Simulation summary

* Al₃AsP₂ (P31m): r2SCAN+rVV10 energy of formation -0.68 eV per atom